Computed values

According to DFT-r2SCAN, Er5(BO3)2F9 in C2/c has a formation energy of -4.02 eV per atom.